Computed values

Within RPBE//rev-vdW-DF2, Rh(CH2CHCH2)2 adsorbed on Rh(111) precovered with 3.8 I per nm² (1.57 nm² cell) (remark: the same calculation in rev-vdW-DF2 missed its lab check on clean surfaces; the clean surface was searched harder than the layer; the clean surface's cell may differ in width) is found to have a change in adsorption energy relative to the clean surface (positive = weaker binding) of 1.07 eV.

Mo(cyclo[CCHCHCHCHCH])(CO)3 adsorbed on Mo(110) precovered with 11.4 O per nm² (simulation cell of 1.75 nm² in the surface plane) was studied in RPBE//rev-vdW-DF2 (remark: the same calculation in rev-vdW-DF2 missed its lab check on clean surfaces; an adsorbate's ring lies on the surface, and has nearly left its metal; the layer has a lower arrangement that the search missed), where its change in adsorption energy relative to the clean surface (positive = weaker binding) equals 3.59 eV.